Calculated properties

* GeSi5N8 [#6], Al atom occupying a Si lattice site (Al_{Si}) (site 1 of 5), 20% Al: PBEsol calculated widest gap in the density of states around EF 3.760 eV, calculated energy gap between occupied and unoccupied states 0.000 eV
* Li2ZnGeO4 [#12], (010) surface, 4.4 Å film: PBEsol IP 5.49 eV
* SbVO4 [#125]: PBEsol highest Gamma-point phonon wavenumber of the calculated cell 742.4 cm⁻¹
* W4S7Se [#6], neutral Se-on-S antisite defect (Se_{S}) (site 5 of 7), 24-atom cell, from the pure elements: PBE (remark: doubtful: it includes the strain energy of another functional's geometry) E_f 0.70 eV